{"compound": "In8B2AsPSb8", "space_group": "C222", "method": "MACE-MPA-0 (machine-learned potential)", "modulus of rigidity (Hill average) [GPa]": 17.50, "Hill-averaged Young's modulus [GPa]": 46.92, "isotropic Poisson ratio (VRH)": 0.340, "empirically estimated Vickers hardness [GPa]": 2.643, "longitudinal acoustic velocity (polycrystalline average) [km s⁻¹]": 3.629, "isotropic aggregate VS [km s⁻¹]": 1.785}
{"compound": "La2Sc3GaN6", "space_group": "Pm", "method": "PET-OMAD-S (machine-learned potential)", "modulus of rigidity (Hill average) [GPa]": 78.52, "Hill-averaged Young's modulus [GPa]": 200.2, "isotropic Poisson ratio (VRH)": 0.275, "longitudinal acoustic velocity (polycrystalline average) [km s⁻¹]": 6.472, "isotropic aggregate VS [km s⁻¹]": 3.608, "θD from elastic constants [K]": 508.7}
{"compound": "ZrW2", "space_group": "P63/mmc", "system": "in the TiW2 lattice", "method": "SevenNet-0 (machine-learned potential)", "modulus of rigidity (Hill average) [GPa]": 46.11, "Hill-averaged Young's modulus [GPa]": 131.2, "elastic modulus C11 [GPa]": 349.5, "elastic modulus C12 [GPa]": 253.1, "elastic modulus C13 [GPa]": 246.7, "elastic modulus C33 [GPa]": 355.4}
{"compound": "Mo3PtS4Te4", "space_group": "R3m", "method": "MACE-MPA-0 (machine-learned potential)", "modulus of rigidity (Hill average) [GPa]": 21.58, "Hill-averaged Young's modulus [GPa]": 57.19, "elastic modulus C11 [GPa]": 88.51, "elastic modulus C12 [GPa]": 42.28, "elastic modulus C13 [GPa]": 34.79, "elastic modulus C33 [GPa]": 89.74}
{"compound": "GdSc2ZnN", "space_group": "P4/mmm", "method": "MACE-MPA-0 (machine-learned potential)", "modulus of rigidity (Hill average) [GPa]": 56.29, "Hill-averaged Young's modulus [GPa]": 141.5, "elastic modulus C11 [GPa]": 164.6, "elastic modulus C12 [GPa]": 79.32, "elastic modulus C13 [GPa]": 51.32, "elastic modulus C33 [GPa]": 180.2}
{"compound": "NbAu4", "space_group": "I4/mmm", "method": "SevenNet-l3i5 (machine-learned potential)", "modulus of rigidity (Hill average) [GPa]": 7.37, "Hill-averaged Young's modulus [GPa]": 21.77, "elastic modulus C11 [GPa]": 163.6, "elastic modulus C12 [GPa]": 159.6, "elastic modulus C13 [GPa]": 149.1, "elastic modulus C33 [GPa]": 173.7}
{"compound": "Bi6O8S", "space_group": "R-3", "method": "SevenNet-l3i5 (machine-learned potential)", "modulus of rigidity (Hill average) [GPa]": 18.42, "Hill-averaged Young's modulus [GPa]": 37.41, "elastic modulus C11 [GPa]": 51.97, "elastic modulus C12 [GPa]": -5.60, "elastic modulus C13 [GPa]": -1.83, "elastic modulus C33 [GPa]": 32.50}
{"compound": "Cs2TlAlCl6", "space_group": "P4/mmm", "method": "PET-OMAD-S (machine-learned potential)", "modulus of rigidity (Hill average) [GPa]": 8.94, "Hill-averaged Young's modulus [GPa]": 23.30, "elastic modulus C11 [GPa]": 42.71, "elastic modulus C12 [GPa]": 10.56, "elastic modulus C13 [GPa]": 7.07, "elastic modulus C33 [GPa]": 42.53}
{"compound": "VNi7", "space_group": "P-6m2", "method": "SevenNet-l3i5 (machine-learned potential)", "modulus of rigidity (Hill average) [GPa]": 69.95, "Hill-averaged Young's modulus [GPa]": 190.4, "elastic modulus C11 [GPa]": 339.1, "elastic modulus C12 [GPa]": 200.0, "elastic modulus C13 [GPa]": 159.3, "elastic modulus C33 [GPa]": 345.1}
{"compound": "NiPt5Zn4", "space_group": "P4/mmm", "method": "GGA-PBEsol", "modulus of rigidity (Hill average) [GPa]": 73.93, "Hill-averaged Young's modulus [GPa]": 198.6, "elastic modulus C11 [GPa]": 338.4, "elastic modulus C12 [GPa]": 122.8, "elastic modulus C13 [GPa]": 185.0, "elastic modulus C33 [GPa]": 245.1}
{"compound": "MnPd8", "space_group": "I4/mmm", "method": "PET-OMat-S (machine-learned potential)", "modulus of rigidity (Hill average) [GPa]": 49.84, "Hill-averaged Young's modulus [GPa]": 133.6, "elastic modulus C11 [GPa]": 215.6, "elastic modulus C12 [GPa]": 74.20, "elastic modulus C13 [GPa]": 121.9, "elastic modulus C33 [GPa]": 188.6}
{"compound": "Pb8SSe7", "space_group": "P-6m2", "method": "PET-OMat-S (machine-learned potential)", "modulus of rigidity (Hill average) [GPa]": 7.03, "Hill-averaged Young's modulus [GPa]": 19.87, "isotropic Poisson ratio (VRH)": 0.412}
{"compound": "ZnHfO3", "space_group": "R-3", "method": "PET-OMat-S (machine-learned potential)", "modulus of rigidity (Hill average) [GPa]": 29.24, "Hill-averaged Young's modulus [GPa]": 82.47, "elastic modulus C11 [GPa]": 284.4, "elastic modulus C12 [GPa]": 153.5, "elastic modulus C13 [GPa]": 83.78, "elastic modulus C33 [GPa]": 205.8}
{"compound": "double perovskite Cs2CuBiCl6", "method": "r2SCAN meta-GGA", "modulus of rigidity (Hill average) [GPa]": 9.63, "Hill-averaged Young's modulus [GPa]": 26.38, "isotropic Poisson ratio (VRH)": 0.370, "longitudinal acoustic velocity (polycrystalline average) [km s⁻¹]": 3.290, "isotropic aggregate VS [km s⁻¹]": 1.492}
{"compound": "Al5As4Sb", "space_group": "R-3m", "method": "PET-OMAD-S (machine-learned potential)", "modulus of rigidity (Hill average) [GPa]": 35.12, "Hill-averaged Young's modulus [GPa]": 91.06, "elastic modulus C11 [GPa]": 123.0, "elastic modulus C12 [GPa]": 51.02, "elastic modulus C13 [GPa]": 52.34, "elastic modulus C33 [GPa]": 114.2}
{"compound": "Cd5Zn2Te7", "space_group": "R3m", "method": "MACE-MPA-0 (machine-learned potential)", "modulus of rigidity (Hill average) [GPa]": 13.29, "Hill-averaged Young's modulus [GPa]": 35.53, "elastic modulus C11 [GPa]": 57.09, "elastic modulus C12 [GPa]": 26.72, "elastic modulus C13 [GPa]": 22.94, "elastic modulus C33 [GPa]": 67.50}
{"compound": "Y2Mn2Ga2Si", "space_group": "C2/m", "method": "PET-OMat-S (machine-learned potential)", "modulus of rigidity (Hill average) [GPa]": 31.54, "Hill-averaged Young's modulus [GPa]": 83.15, "isotropic Poisson ratio (VRH)": 0.318, "longitudinal acoustic velocity (polycrystalline average) [km s⁻¹]": 4.566, "isotropic aggregate VS [km s⁻¹]": 2.358, "θD from elastic constants [K]": 294.4}
{"compound": "RuCo4Ni3", "space_group": "C2/m", "method": "SevenNet-l3i5 (machine-learned potential)", "modulus of rigidity (Hill average) [GPa]": 95.55, "Hill-averaged Young's modulus [GPa]": 251.2, "isotropic Poisson ratio (VRH)": 0.315, "longitudinal acoustic velocity (polycrystalline average) [km s⁻¹]": 6.072, "isotropic aggregate VS [km s⁻¹]": 3.159, "θD from elastic constants [K]": 471.5}
{"compound": "Sr4BaS5", "space_group": "I4/m", "method": "PET-MAD-S 1.6 (machine-learned potential)", "modulus of rigidity (Hill average) [GPa]": 33.10, "Hill-averaged Young's modulus [GPa]": 81.70, "elastic modulus C11 [GPa]": 106.6, "elastic modulus C12 [GPa]": 27.82, "elastic modulus C13 [GPa]": 19.63, "elastic modulus C33 [GPa]": 113.7}
{"compound": "UCo2Si2", "space_group": "P4/nmm", "method": "PET-OMat-S (machine-learned potential)", "modulus of rigidity (Hill average) [GPa]": 63.51, "Hill-averaged Young's modulus [GPa]": 169.3, "elastic modulus C11 [GPa]": 253.8, "elastic modulus C12 [GPa]": 99.92, "elastic modulus C13 [GPa]": 145.8, "elastic modulus C33 [GPa]": 234.7}
{"compound": "Cu7Cd", "space_group": "Fm-3m", "system": "in the Cu7In lattice", "method": "PET-OMAD-S (machine-learned potential)", "modulus of rigidity (Hill average) [GPa]": 45.29, "Hill-averaged Young's modulus [GPa]": 121.7, "elastic modulus C11 [GPa]": 159.8, "elastic modulus C12 [GPa]": 114.1, "elastic modulus C44 [GPa]": 71.37, "isotropic Poisson ratio (VRH)": 0.343}
{"compound": "NiTa2Ge2", "space_group": "C2/m", "method": "SevenNet-l3i5 (machine-learned potential)", "modulus of rigidity (Hill average) [GPa]": 38.47, "Hill-averaged Young's modulus [GPa]": 108.0, "isotropic Poisson ratio (VRH)": 0.403, "longitudinal acoustic velocity (polycrystalline average) [km s⁻¹]": 4.407, "isotropic aggregate VS [km s⁻¹]": 1.776, "θD from elastic constants [K]": 240.6}
{"compound": "AgCu2Al", "space_group": "Pm", "method": "PET-OMAD-S (machine-learned potential)", "modulus of rigidity (Hill average) [GPa]": 31.75, "Hill-averaged Young's modulus [GPa]": 87.81, "isotropic Poisson ratio (VRH)": 0.383, "longitudinal acoustic velocity (polycrystalline average) [km s⁻¹]": 4.574, "isotropic aggregate VS [km s⁻¹]": 1.995, "θD from elastic constants [K]": 280.8}
{"compound": "TiTa6Nb2", "space_group": "P-3m1", "method": "PET-OMat-S (machine-learned potential)", "modulus of rigidity (Hill average) [GPa]": 28.29, "Hill-averaged Young's modulus [GPa]": 80.39, "elastic modulus C11 [GPa]": 204.9, "elastic modulus C12 [GPa]": 153.8, "elastic modulus C13 [GPa]": 149.5, "elastic modulus C33 [GPa]": 208.3}